{"compound": "MoN2Zr", "space_group": "P3m1, #156", "system": "[0001], [1-100] shear strain component = +3.38%", "method": "DFT (LDA)", "density of states within about 0.4 eV of the Fermi level [states/eV per atom]": 0.427}
{"compound": "Hf2WTiO8", "space_group": "Cmm2", "method": "DFT-PBEsol", "density of states within about 0.4 eV of the Fermi level [states/eV per atom]": 0.355, "spin polarisation near the Fermi level [%]": 58.35, "largest spin moment on one atom [μB]": 1.054}